crystal  symmetry  theory  ion-clamped dielectric constant (r²SCAN)  experiment
orthorhombic lutetium vanadium oxide (LuVO4)  Cmcm, no. 63  r²SCAN  3.77  -
BiAs2S4  P1  r²SCAN  9.54  -
X2-Sc2SiO5  C2/c, no. 15  r²SCAN  3.62  -
bixbyite Lu2O3  -  r²SCAN  3.87  electronic permittivity = 4
rhombohedral ordered MgSe0.2S0.8  R-3m, no. 166  r²SCAN  5.07  -
monoclinic Li2ZrO3  -  r²SCAN  3.87  -
ZnGeAsP  I212121  r²SCAN  11.81  -
CsAsSe3  P21  r²SCAN  5.77  -
monoclinic magnesium tantalum oxide (Mg3Ta2O8)  C2/c, no. 15  r²SCAN  3.46  -
cubic barium cerium oxide (Ba6CeO8)  Fm-3m, no. 225  r²SCAN  3.71  -
cubic ordered Ga0.875Al0.125P  F-43m, no. 216  r²SCAN  9.11  -
Al2CS  R-3m  r²SCAN  5.37  -